Computed values

1. ZnSn3O4 [P4mm]: MACE-MPA-0 (machine-learned potential) (remark: doubtful: it includes the strain energy of another functional's geometry) formation energy -1.34 eV per atom
2. CrMoCN [Cm]: GGA-PBEsol formation energy -0.22 eV per atom
3. Zr6NbN7 [R-3m]: GGA-PBEsol formation energy -1.86 eV per atom
4. PdCuIn [P3m1]: SevenNet-l3i5 (machine-learned potential) formation energy -0.28 eV per atom
5. MoReSSe3 [P3m1]: LDA (remark: doubtful: it includes the strain energy of another functional's geometry) formation energy -0.50 eV per atom
6. MgAu2SiS4 [Pmn2_1]: LDA formation energy -0.62 eV per atom
7. Sn2SeTe3 [P3m1]: r²SCAN (remark: doubtful: it includes the strain energy of another functional's geometry) formation energy -0.05 eV per atom
8. Ba2TaIrO6 [P4/mmm]: r²SCAN formation energy -2.62 eV per atom
9. LiPd2Mg [Fm-3m]: PET-OMat-S (machine-learned potential) formation energy -0.62 eV per atom
10. Hg2ZnS2Se [Cm]: LDA formation energy -0.41 eV per atom
11. Ti2CN [P-6m2]: r²SCAN formation energy -1.36 eV per atom
12. Mg2TaSb3O12 [Cmm2]: MACE-MPA-0 (machine-learned potential) formation energy -2.20 eV per atom
13. Cd2SSe [R3m], R3m-ordered, unlike-pair fraction 38%: GGA-PBE formation energy -0.62 eV per atom
14. MnFeNi6 [P4/mmm]: GGA-PBE formation energy -0.11 eV per atom
15. PtReSe4 [P2/m]: rev-vdW-DF2 formation energy -0.14 eV per atom
16. Ga2TeSe [R3m]: LDA formation energy -0.41 eV per atom
17. HfCo5NiGe6 [Cmm2]: GGA-PBEsol formation energy -0.40 eV per atom
18. PbMg5S3Se3 [Cm]: LDA (remark: doubtful: it includes the strain energy of another functional's geometry) formation energy -1.17 eV per atom
19. Au4Al5Sn3 [P-42m]: PET-OMat-S (machine-learned potential) formation energy -0.29 eV per atom
20. Li2FeO2 [P-3m1]: revTPSS (remark: doubtful: it includes the strain energy of another functional's geometry) formation energy -1.46 eV per atom
21. SrPbZr2O6 [I-42m]: GGA-PBE (remark: doubtful: it includes the strain energy of another functional's geometry) formation energy -2.88 eV per atom
22. SbGaAlP3 [P3m1]: GGA-PBE formation energy -0.15 eV per atom
23. As2FeAlO6 [C2/m]: GGA-PBEsol formation energy -1.37 eV per atom
24. B3P2Sb [Cmc2_1]: SevenNet-l3i5 (machine-learned potential) formation energy -0.08 eV per atom